Co2PtMn (Pmmm, no. 47) was studied in SevenNet-0 (machine-learned potential) (remark: not the ground state; doubtful: it relaxed to a cell whose proportions differ from the given one's by over 8%), where its lowest optical phonon at the zone centre (negative if imaginary) equals 88.10 cm⁻¹.
Li3GaO3 (R32, no. 155) was studied in MACE-MPA-0 (machine-learned potential), where its lowest optical phonon at the zone centre (negative if imaginary) equals -289.7 cm⁻¹.
Ir2Pd (I4/mmm, no. 139) was studied in DFT-LDA, where its lowest optical phonon at the zone centre (negative if imaginary) equals 134.6 cm⁻¹.
Within DFT (PBEsol), wurtzite aluminum arsenide (P63mc, no. 186) is found to have a lowest optical phonon at the zone centre (negative if imaginary) of 67.12 cm⁻¹.
Ag4GeSiSb4 (Amm2, no. 38) was studied in PET-OMAD-S (machine-learned potential), where its lowest optical phonon at the zone centre (negative if imaginary) equals -41.65 cm⁻¹.
TiSiC2 (P63mc, no. 186) ((0001) biaxial strain, ε = +3%) was studied in DFT (PBE), where its lowest optical phonon at the zone centre (negative if imaginary) equals 101.7 cm⁻¹.
InBAsSb (Pmm2, no. 25) was studied in DFT (PBE), where its lowest optical phonon at the zone centre (negative if imaginary) equals 41.43 cm⁻¹.
Within DFT (PBEsol), TiP (titanium monophosphide) (P63/mmc, no. 194) is found to have a lowest optical phonon at the zone centre (negative if imaginary) of 152.1 cm⁻¹.
Within PET-OMat-S (machine-learned potential), Sr2FePtO6 (P4/mmm, no. 123) is found to have a lowest optical phonon at the zone centre (negative if imaginary) of -262.1 cm⁻¹.
Within DFT (PBEsol), a sheet of TiS2 (on the lattice of TiSe2) (remark: doubtful) is found to have a lowest optical phonon at the zone centre (negative if imaginary) of 93.59 cm⁻¹.
GeS (R3m) was studied in DFT-LDA, where its lowest optical phonon at the zone centre (negative if imaginary) equals 105.5 cm⁻¹.
ordered Ta0.5Nb0.5P (Pc, no. 7) was studied in DFT (PBEsol), where its lowest optical phonon at the zone centre (negative if imaginary) equals 136.6 cm⁻¹.
A free-standing 2D crystal of CdBrI was studied in DFT (PBE), where its lowest optical phonon at the zone centre (negative if imaginary) equals 54.69 cm⁻¹.
Within PET-OMat-S (machine-learned potential), W4CoAg (R-3m, no. 166) is found to have a lowest optical phonon at the zone centre (negative if imaginary) of -61.96 cm⁻¹.
NbCu2 (P6422, no. 181) was studied in PET-MAD-S 1.6 (machine-learned potential), where its lowest optical phonon at the zone centre (negative if imaginary) equals -81.38 cm⁻¹.
CGeSi14 (P-42m, no. 111) was studied in GFN1-xTB (tight binding), where its lowest optical phonon at the zone centre (negative if imaginary) equals 93.75 cm⁻¹.